DFT results

| Formula | Space group | Method | Calculated E_g (direct) [eV] |
|---|---|---|---|
| In2Al2AsSb3 | No. 42 | DFT-HSE06 | 1.044 |